Formula; Space group; Method; Calculated band gap [eV]
Zn4Pt4La3; Immm, #71; r2SCAN meta-GGA; 0.00